Task: estimate the r2SCAN+rVV10//rev-vdW-DF2 result for the reaction MoO2(NH)Cl* + H* → MoO2(NH)* + HCl* on Mo/N-terminated β-Mo2N(001) (remark: this method puts whole depositions too far uphill; the program warned about an electronic state).
Answer: reaction energy (each species adsorbed separately) 2.29 eV

Task: estimate the RPBE//rev-vdW-DF2 result for the surface reaction CH3F(a) → CH3(a) + F(a) on the N termination of ε-TaN(10-11) (remark: not checked against measurements).
Answer: reaction energy (each species adsorbed separately) -3.01 eV